Tl2InPuBr8 (P2/m) / HSE06 hybrid DFT / computed band gap: 2.60 eV
Na5NdW4O16 (I41/a) / HSE06 hybrid DFT (remark: 4f levels left out) / computed band gap: 6.31 eV